Simulation summary

At the r²SCAN with spin–orbit coupling + Boltzmann transport with a constant relaxation time level, Pt2Ga [Pmma, orthorhombic] (structure optimized with r2SCAN, axes chosen so that a > c > b) (remark: the same calculation in r2SCAN missed its lab check on Hall coefficients for a constant mean free path) shows an ordinary weak-field Hall coefficient at 295 K (negative if electron-like) (field along a) of -18.5 ×10⁻¹⁰ m³/C, an ordinary weak-field Hall coefficient at 295 K (negative if electron-like) (field along b) of -26.0 ×10⁻¹⁰ m³/C, an ordinary weak-field Hall coefficient at 295 K (negative if electron-like) (field along c) of 6.82 ×10⁻¹⁰ m³/C and an ordinary weak-field Hall coefficient at 295 K (negative if electron-like) (averaged over directions) of -12.6 ×10⁻¹⁰ m³/C.